Simulation summary

According to ωB97X-D3(BJ), gaseous SeH(NHtBu)⁺ (doublet, cation of: (tert-butylamido)hydridoselenium) (remark: the ion is at best metastable) has a centre-to-ligand Se–H distance of 1.473 Å, a distance between the selenium and nitrogen atoms of 1.763 Å and a H–Se–N angle of 94 °.